- amorphous In-Ga-Zn oxide (In:Ga:Zn = 2:1:1), O atom (bonded to 2 In and 1 Ga; 2.90 Å from the defect) at an O vacancy holding one H (charge +1; as H on metal; the missing O was bonded to 1 In and 2 Ga; nearest metals In at 1.9 Å, Ga at 2.4 Å, Ga at 2.7 Å, Zn at 3.2 Å and Zn at 3.3 Å): r2SCAN (remark: not checked against measurements; a learned potential made the glass; without the cell's charged background, about 0.2 eV higher per unit of positive charge; with the core hole its sign may differ) initial-state O 1s core-level binding energy shift relative to the O average in the defect-free film -0.15 eV, change in the atom's initial-state O 1s binding energy on introducing the defect 0.10 eV